Calculated properties

According to WC, CaLa2Mg (space group P4/mmm) (on the lattice of CaLa2Zn) has a theoretical band gap of 0.00 eV.

According to HSE06, YAlF6 (space group Fm-3m) (+3% biaxial strain in the (001) plane, other dimensions held) has a theoretical band gap of 9.21 eV.